Simulation summary

[DFT (r2SCAN)] NiTi in P31m, +2% uniaxial strain along [0001], other dimensions held (remark: doubtful: the average over energy may be far from the value at the Fermi level itself, and can even change the other way): density of electronic states g(E) within roughly 0.4 eV on either side of the Fermi level = 0.925 states/eV per atom
[BEEF-vdW] Ti4MgCaO8 in Amm2: density of electronic states g(E) within roughly 0.4 eV on either side of the Fermi level = 0.453 states/eV per atom
[rev-vdW-DF2] WSn3S2Se6 in P3m1: density of electronic states g(E) within roughly 0.4 eV on either side of the Fermi level = 0.269 states/eV per atom
[r2SCAN+D3(BJ)] ordered NbMo0.5W0.5S3Se in P1, -2% biaxial strain in the (001) plane: density of electronic states g(E) within roughly 0.4 eV on either side of the Fermi level = 0.427 states/eV per atom, strain-induced change in total energy = 7.306 meV per atom, mean in-plane stress σ_∥ (positive = tensile) = -3.033 GPa
[DFT (LDA)] BiPd2Te3 in P-3m1: density of electronic states g(E) within roughly 0.4 eV on either side of the Fermi level = 0.505 states/eV per atom
[DFT (r2SCAN)] Fe3Ta2La in P4/mmm, no spin: density of electronic states g(E) within roughly 0.4 eV on either side of the Fermi level = 0.698 states/eV per atom
[DFT (PBEsol)] PbRh2Cr in I4/mmm, +2% biaxial strain in the (001) plane: density of electronic states g(E) within roughly 0.4 eV on either side of the Fermi level = 0.660 states/eV per atom, maximum local spin moment = 2.891 μ_B, strain-induced change in total energy = 7.845 meV per atom, mean in-plane stress σ_∥ (positive = tensile) = 3.668 GPa
[DFT (PBEsol)] Fe3Al5 in Cmmm: density of electronic states g(E) within roughly 0.4 eV on either side of the Fermi level = 0.625 states/eV per atom, DOS spin polarization near E_F = -18.76 %, maximum local spin moment = 0.701 μ_B
[BEEF-vdW] Au2La in Cmmm: density of electronic states g(E) within roughly 0.4 eV on either side of the Fermi level = 0.790 states/eV per atom
[DFT (PBEsol)] Li5MnPt6 in Immm, spins alternating (001) planes: density of electronic states g(E) within roughly 0.4 eV on either side of the Fermi level = 0.514 states/eV per atom, maximum local spin moment = 3.427 μ_B
[DFT (PBEsol)] SrCoPdO6 in P-31c: density of electronic states g(E) within roughly 0.4 eV on either side of the Fermi level = 0.616 states/eV per atom, DOS spin polarization near E_F = -45.39 %, maximum local spin moment = 1.176 μ_B, relative energy E_rel (reference: P312 ordering) = -0.571 meV per atom
[DFT (PBEsol)] Rh5Fe2Si in Pbam: density of electronic states g(E) within roughly 0.4 eV on either side of the Fermi level = 0.937 states/eV per atom, DOS spin polarization near E_F = -4.80 %, Hill-averaged shear modulus G_H = 96.01 GPa, VRH-averaged elastic modulus E = 255.0 GPa, maximum local spin moment = 3.145 μ_B, ν_VRH = 0.328
[DFT (r2SCAN)] AuHgNi10 in C2/m, +2.25% shear strain between [010] and [100]: density of electronic states g(E) within roughly 0.4 eV on either side of the Fermi level = 1.044 states/eV per atom, DOS spin polarization near E_F = -68.92 %, maximum local spin moment = 0.758 μ_B
[DFT (PBEsol)] Ni4PtRuSi6 in Pmm2: density of electronic states g(E) within roughly 0.4 eV on either side of the Fermi level = 0.249 states/eV per atom, Hill-averaged shear modulus G_H = 84.58 GPa, VRH-averaged elastic modulus E = 222.6 GPa, ν_VRH = 0.316, polycrystalline P-wave velocity = 6.278 km s⁻¹, transverse acoustic velocity v_T in polycrystalline form = 3.256 km s⁻¹
[DFT (r2SCAN)] Pt5Fe in Cmmm, spins alternating (110) planes: density of electronic states g(E) within roughly 0.4 eV on either side of the Fermi level = 0.857 states/eV per atom, maximum local spin moment = 3.518 μ_B
[hybrid DFT (HSE06)] ordered Al0.25Ga0.75SnS in Pm: density of electronic states g(E) within roughly 0.4 eV on either side of the Fermi level = 0.245 states/eV per atom
[DFT (PBEsol)] Ni4Te3SO4 in I4mm, spins alternating (110) planes: density of electronic states g(E) within roughly 0.4 eV on either side of the Fermi level = 0.651 states/eV per atom, DOS spin polarization near E_F = -12.29 %, maximum local spin moment = 0.878 μ_B, energy with respect to the ferromagnetically initialized state = 0.02 meV per Ni atom
[MS0] RuNiCu9Al in P3m1: density of electronic states g(E) within roughly 0.4 eV on either side of the Fermi level = 0.604 states/eV per atom
[DFT (r2SCAN)] AlMn in Imma, no spin: density of electronic states g(E) within roughly 0.4 eV on either side of the Fermi level = 1.194 states/eV per atom
[DFT (PBEsol)] IrMo3 in P3m1: density of electronic states g(E) within roughly 0.4 eV on either side of the Fermi level = 1.024 states/eV per atom
[DFT (r2SCAN)] Ir6SnGe in I-42m: density of electronic states g(E) within roughly 0.4 eV on either side of the Fermi level = 0.638 states/eV per atom
[DFT (PBEsol)] Al6N3As2P in Cm: density of electronic states g(E) within roughly 0.4 eV on either side of the Fermi level = 0.079 states/eV per atom
[HSE12s] CrHfCN in Imma: density of electronic states g(E) within roughly 0.4 eV on either side of the Fermi level = 0.066 states/eV per atom, DOS spin polarization near E_F = -1.25 %, maximum local spin moment = 2.681 μ_B
[r2SCAN-L] Al6N3As2Bi in Cm (remark: doubtful): density of electronic states g(E) within roughly 0.4 eV on either side of the Fermi level = 0.207 states/eV per atom
[DFT (r2SCAN)] ZnPtHfMg in F-43m: density of electronic states g(E) within roughly 0.4 eV on either side of the Fermi level = 0.367 states/eV per atom
[hybrid DFT (HSE06)] Al2Pt4MnV in P4mm, +2.25% shear strain between [100] and [001]: density of electronic states g(E) within roughly 0.4 eV on either side of the Fermi level = 0.236 states/eV per atom, maximum local spin moment = 4.239 μ_B
[DFT (r2SCAN)] AlCr2ZrC2 in P6_3/mmc: density of electronic states g(E) within roughly 0.4 eV on either side of the Fermi level = 0.415 states/eV per atom, DOS spin polarization near E_F = 43.25 %, Hill-averaged shear modulus G_H = 102.4 GPa, VRH-averaged elastic modulus E = 250.8 GPa, stiffness matrix element C11 = 305.9 GPa, stiffness matrix element C12 = 92.35 GPa
[DFT (r2SCAN)] Pt5Ir2Ge3Si5 in R3m: density of electronic states g(E) within roughly 0.4 eV on either side of the Fermi level = 0.410 states/eV per atom
[DFT (r2SCAN)] IrRu2Ti3 in I4/mmm: density of electronic states g(E) within roughly 0.4 eV on either side of the Fermi level = 0.869 states/eV per atom
[rev-vdW-DF2] PdPtSe3S in P-1, P-1 order with 42% unlike pairs (remark: doubtful: it relaxed to a cell whose proportions differ from the given one's by over 8%): density of electronic states g(E) within roughly 0.4 eV on either side of the Fermi level = 0.256 states/eV per atom, relative energy E_rel (reference: Cm ordering) = 1.716 meV per atom
[TASK] In in R-3m: density of electronic states g(E) within roughly 0.4 eV on either side of the Fermi level = 0.344 states/eV per atom
[DFT (r2SCAN)] TaMo2VTe8 in P3m1 (remark: doubtful: the average over energy may be far from the value at the Fermi level itself, and can even change the other way): density of electronic states g(E) within roughly 0.4 eV on either side of the Fermi level = 0.278 states/eV per atom